Calculated properties

P4/mmm BaNb4O6(100) on Pmc21 ScAlN2(110) [wurtzite (10-10)]; r2SCAN+rVV10; shortest interatomic distance across the interface: 1.83 angstrom; interface dipole potential step ΔV: 0.92 eV
Cmcm ScGe(111) on P-3m1 ZrSe2(0001); r2SCAN+rVV10; shortest interatomic distance across the interface: 2.69 angstrom; interface dipole potential step ΔV: -1.07 eV
VP(10-10) [P6_3/mmc]/Cu2O(110) [Pn-3m] stack; r2SCAN+rVV10; shortest interatomic distance across the interface: 1.66 angstrom; interface dipole potential step ΔV: 0.61 eV
ZrN(100) [Fm-3m]/IrF3(01-12) [R-3c] stack; r2SCAN+rVV10; shortest interatomic distance across the interface: 2.20 angstrom; interface dipole potential step ΔV: -5.22 eV
ScRh3(100) [Pm-3m]/ScNiBi(100) [F-43m] stack; r2SCAN+rVV10; shortest interatomic distance across the interface: 2.43 angstrom; interface dipole potential step ΔV: 1.15 eV
Fm-3m YSe(100) on P4/nmm SnO(001); r2SCAN+rVV10; shortest interatomic distance across the interface: 3.31 angstrom; interface dipole potential step ΔV: -1.26 eV
ZrNi3(10-11) [P6_3/mmc]/SiO2(100) [P4_12_12] stack; r2SCAN+rVV10; shortest interatomic distance across the interface: 1.99 angstrom
Co2Si(001) [Pnma]/InAs(110) [F-43m] stack; r2SCAN+rVV10; shortest interatomic distance across the interface: 2.29 angstrom; interface dipole potential step ΔV: 0.28 eV
Ti4O5(101) [I4/m]/MoSe2(0001) [P6_3/mmc] stack; r2SCAN+rVV10; shortest interatomic distance across the interface: 2.51 angstrom; interface dipole potential step ΔV: -1.28 eV
PdAs2(100) [Pa-3]/BaZnOS(010) [Cmcm] stack; r2SCAN+rVV10; shortest interatomic distance across the interface: 2.43 angstrom; interface dipole potential step ΔV: 1.04 eV
TaB2(10-12) [P6/mmm]/CaO(100) [Fm-3m] stack; r2SCAN+rVV10; shortest interatomic distance across the interface: 2.11 angstrom; interface dipole potential step ΔV: 3.11 eV
Fm-3m GdSb(100) on Fd-3m Ag2MoO4(110); r2SCAN+rVV10; shortest interatomic distance across the interface: 2.15 angstrom; interface dipole potential step ΔV: -1.23 eV
HoTl(100) [Pm-3m]/IrAs3(100) [Im-3] stack; r2SCAN+rVV10; shortest interatomic distance across the interface: 2.72 angstrom; interface dipole potential step ΔV: -1.69 eV
TaNi2(001) [I4/mmm]/SnS2(0001) [P-3m1] stack; r2SCAN+rVV10; shortest interatomic distance across the interface: 2.15 angstrom; interface dipole potential step ΔV: -0.72 eV
Ra(110) [Im-3m]/C(110) [Fd-3m] stack; r2SCAN+rVV10; shortest interatomic distance across the interface: 2.65 angstrom
YZn(110) [Pm-3m]/AgAlTe2(110) [I-42d] stack; r2SCAN+rVV10; shortest interatomic distance across the interface: 2.45 angstrom; interface dipole potential step ΔV: -0.58 eV